GGA-PBE run on In2TeS in Fmmm finished: mean atomic volume = 31 A^3/atom
GGA-PBE run on Sc₂TaAsN₄ in P-6m2, no. 187, lattice parameters set to Sc₂TaSbN₄ values (remark: doubtful) finished: density of electronic states g(E) within roughly 0.2 eV on either side of the Fermi level = 0.111 states/eV per atom
GFN1-xTB (tight binding) run on beta-Si₃N₄ in P6₃/m, no. 176, +3% biaxial strain parallel to (11-20) finished: calculated smallest direct gap = 5.189 eV [expt.: unstrained Si3N4 (γ, spinel, Fd-3m): band gap = 5.05 eV]
EAM (force field) run on Ni₆CuAl in P4/mmm, no. 123 finished: mean atomic volume = 12 A^3/atom